bare Cu(111), one impact of a neutral 25 eV Xe atom, incident along the normal, on a line that passes 0.71 Å from Cu at the top and 1.90 Å from Cu at the top, slab at 0 K by r²SCAN molecular dynamics (remark: one trajectory, not a mean) => kinetic energy of the reflected Xe 3.25 eV, share of its energy that the reflected Xe keeps 13.0 %, exit angle of the reflected Xe (from the normal) 7 degrees, scattering angle of the reflected Xe (from its incident direction) 173 degrees
Pt(111) without adsorbates, one impact of a neutral 4 eV Xe atom, incidence angle 45° from the surface normal, impact parameters 0.89 and 1.11 Å to two top-layer Pt atoms, slab at 0 K by RPBE molecular dynamics (remark: not checked against measurements; one trajectory, not a mean) => kinetic energy of the reflected Xe 2.67 eV, share of its energy that the reflected Xe keeps 66.8 %